an O vacancy holding one H in amorphous In-Sn oxide (In:Sn = 5:1) (over 7 sampled electron-trap-capable sites, E_C − E_F = 0 eV) was studied in r2SCAN (remark: a learned potential made the glass; not checked against measurements), where its fraction of sites for which q = +1 is the stable charge state equals 100 %.